Computed values

Ba6IrO in P-31m / r2SCAN+rVV10 / N(EF) with SOC 0.76 per eV per atom
YNiPt2 in P4/mmm / DFT-r2SCAN / N(EF) with SOC 0.66 per eV per atom / cohesive energy including spin-orbit coupling 5.52 eV atom⁻¹
InZr2Te4 in P2/m / r2SCAN+rVV10 / N(EF) with SOC 0.41 per eV per atom
PtCuIn4 in P4/mmm / DFT-r2SCAN / N(EF) with SOC 0.35 per eV per atom
AuYZn11 in C2/m / DFT-r2SCAN / N(EF) with SOC 0.25 per eV per atom
Ca8Sn2Zn in C2/m / DFT-r2SCAN / N(EF) with SOC 0.41 per eV per atom
Ag2Au2Pd in P-1 / DFT-r2SCAN / N(EF) with SOC 0.28 per eV per atom
FSn3Sr5 in I4/mcm / DFT-r2SCAN / N(EF) with SOC 0.46 per eV per atom
NiPdNbTe3 in P21/m / r2SCAN+rVV10 / N(EF) with SOC 0.46 per eV per atom
Al19Co6U2 in C2/m / DFT-r2SCAN / N(EF) with SOC 0.33 per eV per atom
Hf2CoNi6 in C2/m / DFT-r2SCAN / N(EF) with SOC 0.79 per eV per atom / cohesive energy including spin-orbit coupling 5.28 eV atom⁻¹
Hf2NiPt in Amm2 / DFT-r2SCAN / N(EF) with SOC 0.52 per eV per atom / cohesive energy including spin-orbit coupling 6.29 eV atom⁻¹